Simulation summary

According to SevenNet-l3i5 (machine-learned potential), TiZn6O8 (Fm-3m, no. 225) has a G_Hill of 45.87 GPa, a Young's modulus (Voigt–Reuss–Hill average) of 124.7 GPa, an elastic stiffness constant C11 of 190.0 GPa, an elastic stiffness constant C12 of 126.3 GPa, an elastic stiffness constant C44 of 58.57 GPa and a Poisson's ratio (Hill) of 0.359.
According to DFT-HSE06, Mo8W2NbTa (P-1, no. 2) (+1.2% equibiaxial strain in (100)) has an electronic density of states near the Fermi level (within about 0.4 eV) of 0.383 states/eV per atom and a mean in-plane stress (negative in compression) of 5.246 GPa.
At the DFT-r2SCAN level, NiAs-type scandium monotelluride (+2% equibiaxial strain in (11-20)) shows a volume per atom of 26.2 Å^3/atom.
According to OFR2, Pb2AsI (R-3m, no. 166) has a formation energy from the elements of -0.43 eV/atom.
According to DFT-PBEsol, Cs2SiS3 (C2/m, no. 12) has a min. optical phonon freq. at Γ (imag. as negative) of 28.21 cm-1, a ⟨ε∞⟩ of 3.628 and a zero-frequency electronic refractive index (directional average) of 1.905.
At the DFT-PBEsol level, CaNa2GeCl6 (R3, no. 146) (at 2 GPa) shows a min. optical phonon freq. at Γ (imag. as negative) of 73.22 cm-1, a ⟨ε∞⟩ of 3.434, a zero-frequency electronic refractive index (directional average) of 1.853 and an optical birefringence (extraordinary minus ordinary) of 0.003.
According to DFT-r2SCAN, Ga2Ni2ScLa (P-3m1, no. 164) (constrained to the LaScNi2Sn2 lattice) has a computed Eg of 0.00 eV.
According to DFT-HSE06, Mg4NaPAs2 (P4/mmm, no. 123) has a computed direct band gap of 1.734 eV.
According to mBEEF, Pd10MoTa (C2/m, no. 12) (remark: doubtful: it includes the strain energy of another functional's geometry) has a formation energy from the elements of -0.26 eV/atom.
At the DFT-HSE06 level, CuWSe2 (P63mc, no. 186) shows a formation energy from the elements of -0.08 eV/atom.
At the TASK level, InGaAl3N5 (R3m) shows a computed Eg of 2.26 eV.
According to r2SCAN+SOC, Sc2ZrAgCu2Al3 (Amm2) has a formation energy from the elements of -0.43 eV/atom.
At the DFT-PBEsol level, Pd5Fe (P-62m, no. 189) shows a volume per atom of 14.2 Å^3/atom.
According to DFT-HSE06, FeCoNi4 (Pmm2) has a computed Eg of 0.00 eV.
At the DFT-HSE06 level, GeMg4SeTe4 (I4/mmm, no. 139) (at 4 GPa) shows a computed direct band gap of 1.205 eV.
According to DFT-HSE06, SnInNi (I4/mmm, no. 139) has an elastic stiffness constant C33 of 209.7 GPa, an elastic stiffness constant C44 of 42.18 GPa, a Poisson's ratio (Hill) of 0.282, a polycrystalline longitudinal sound velocity of 4.242 km s⁻¹, a transverse wave speed cT in a polycrystalline solid of 2.338 km s⁻¹ and a Debye temperature ΘD from the average sound velocity of 289.4 K.